DFT results

Crystal & Symmetry & Case & Theory & Remark & Result \\
\hline
TiNi2Al3 & P4/mmm & - & r²SCAN & - & electrical resistivity at 300 K 14.7 μΩ·cm \\
Zn$_{4}$S$_{3}$O & P6$_{3}$mc & - & LDA & - & calculated bandgap energy 1.28 eV \\
PtMgBaGe$_{2}$ & I$\bar{4}$m2 & - & GGA-PBEsol & - & electrical resistivity at 300 K 30.4 μΩ·cm \\
HgNa$_{2}$SiSSe$_{3}$ & Cm & - & GGA-PBEsol & without LO-TO splitting & ω$_{max}$(Γ) 500 1/cm \\
Pt$_{3}$Mo & Pm$\bar{3}$m & - & PBEsol+DMFT & - & largest screened d-shell local moment in the paramagnetic phase 0.843 μ_B; largest equal-time local magnetic moment of any d shell 2.000 μ_B; QP mass enhancement 1.405 \\
CuMoZrHf & P4mm & - & r²SCAN & - & heat of formation -0.11 eV per atom \\
MgSeO4 & Cmcm & on the lattice of MgMoO4 & TASK & - & calculated min. direct gap 4.947 eV \\
SrGeP2O8 & C2/m & - & GGA-PBEsol & without LO-TO splitting & ω$_{max}$(Γ) 1179 1/cm \\
rubidium strontium thallium chloride RbSrTlCl₆ & #149 & - & GGA-PBEsol & - & frequency of the lowest Γ-point optical mode (negative values denote imaginary frequencies) 14.26 1/cm; ε$_{∞}$ (isotropic average) 2.766; static refractive index n(0) averaged over directions 1.663; double refraction (n$_{e}$ − n$_{o}$) -0.090 \\
MgSnO3 & Cmcm & - & GGA-PBEsol & - & maximum zone-centre vibrational frequency of the computational cell 659.6 1/cm \\
Cd$_{3}$LiCsO$_{4}$ & Cm & - & GGA-PBEsol & without LO-TO splitting & ω$_{max}$(Γ) 497 1/cm \\
Zn$_{4}$Cd$_{4}$S$_{5}$Se$_{3}$ & P3m1 & - & SCAN+rVV10 & - & orientationally averaged effective hole mass (harmonic average) 0.405 m0 \\
SnCd$_{4}$Se$_{2}$Te$_{3}$ & R3m & on the lattice of Pb4SnSe2Te3 & r²SCAN & without LO-TO splitting & ω$_{max}$(Γ) 153 1/cm \\
zinc-blende SiGe & F-43m & - & GGA-PBEsol & - & compression modulus 81 GPa \\
RbSrCaO6I & R3 & - & GGA-PBEsol & - & Voigt–Reuss–Hill shear modulus 30.56 GPa; E$_{Hill}$ 78.14 GPa; maximum zone-centre vibrational frequency of the computational cell 702.6 1/cm; RbSr$_{2}$O$_{6}$I–RbCa$_{2}$O$_{6}$I mixing energy (R$\bar{3}$ endmembers as reference) 9.345 meV per atom; Poisson's ratio from the Hill-averaged bulk and shear moduli 0.278; polycrystalline longitudinal elastic wave velocity v$_{l}$ 4.695 km s⁻¹ \\
ZnCaSi & P4/nmm & - & GGA-PBEsol & - & calculated bandgap energy 0.00 eV \\